Computed values

P substituting for one Pt atom at a depth of 2.3 Å in Pt(111), P relaxes off the site
functional: RPBE on rescaled rev-vdW-DF2 geometries
remark: the same calculation in rev-vdW-DF2 missed its lab check on pure metals
E_subst for P replacing Pt, with μ(P) = E(PH3, gas) − (3/2)E(H2, gas) and μ(Pt) = E(solid Pt) per atom: -0.95 eV
segregation energy relative to the equivalent site 4.6 Å below the surface (negative if this site is favored): -0.91 eV

non-crystalline InGaZnO4 formed by cooling at 3 kelvin per picosecond, O vacancy (charge +1; the missing O was bonded to 1 In and 2 Ga; nearest metals Ga at 1.8 Å, Ga at 2.0 Å, In at 2.5 Å, In at 3.2 Å and Ga at 3.7 Å)
functional: DFT (r2SCAN)
remark: not checked against measurements; a learned potential made the glass; this form is never the stable one in HSE06
standard deviation of the full EPR spectrum due to In, Ga and H hyperfine splittings: 46.1 mT
rms EPR linewidth ΔB_rms (whole pattern, In, Ga and H hyperfine structure, top-contributing nucleus left out): 22.3 mT
normalized participation ratio of the spin density (~170-atom cell): 0.051